First-principles data

We ran DFT (LDA) on the point defect Al_Ru× (site 2 of 2) in Ru₃CoNi₂Al₆ in #139 (24-atom host supercell, chemical potentials taken from the elemental phases) (remark: doubtful: it includes the strain energy of another functional's geometry) and found that its E_f is 1.83 eV.

When the point defect Al_Au× (site 3 of 3) in Ba₂Au₄AlGe₃ in #115 (30-atom host supercell, chemical potentials taken from the elemental phases) is calculated with DFT-HSE06 (remark: doubtful: it includes the strain energy of another functional's geometry), the E_f is 0.55 eV.

We ran MACE-MPA-0 (machine-learned potential) on the point defect V_B× (next to 3 Fe and 6 Ni) in FeNiB in #51 (36-atom host supercell, chemical potentials taken from the elemental phases) and found that its E_f is 1.20 eV.

When a neutral Li interstitial in In4Se3S in Pmm2 (32-atom cell, from the pure elements) is calculated with DFT (LDA) (remark: doubtful: it includes the strain energy of another functional's geometry), the E_f is -0.91 eV.

When the point defect Ti_Al× (5-fold site) in Ti₂CoCu₃Al₂ in #6 (32-atom host supercell, chemical potentials taken from the elemental phases) is calculated with DFT-HSE06 (remark: doubtful: it includes the strain energy of another functional's geometry), the E_f is 0.27 eV.

We ran MS-PBEl on a neutral Nb vacancy (site 1 of 3) in Ta5Nb3C4 in Cm (36-atom cell, from the pure elements) (remark: doubtful: it includes the strain energy of another functional's geometry) and found that its E_f is 4.99 eV.

We ran DFT-PBEsol on a neutral Ir-on-Co antisite (next to 12 Co) in IrCo7 in Fm-3m (32-atom cell, Ir-rich) and found that its E_f is 0.27 eV.

When a neutral Sr-on-Ca antisite (next to 4 Ba, 6 Ca and 2 Sr) in Ba3Sr3Ca8 in P-1 (28-atom cell, from the pure elements) is calculated with DFT-r2SCAN, the E_f is 0.01 eV.

When the point defect Nᵢ× in ZrTiCSe in #187 (32-atom host supercell, chemical potentials taken from the elemental phases) is calculated with BLYP (remark: doubtful: it includes the strain energy of another functional's geometry), the E_f is 2.12 eV.

We ran PET-OMat-S (machine-learned potential) on the point defect Ni_Pd× in MnFePdNi in #8 (32-atom host supercell, chemical potentials taken from the elemental phases) and found that its E_f is 0.10 eV.

When the point defect Zrᵢ× in ZrIrIn₅ in #123 (28-atom host supercell, chemical potentials taken from the elemental phases) is calculated with DFT-r2SCAN, the E_f is 1.27 eV.

We ran WC on a neutral K interstitial in K2P3 in Fddd (40-atom cell, P-rich) (remark: doubtful: it includes the strain energy of another functional's geometry) and found that its E_f is 1.89 eV.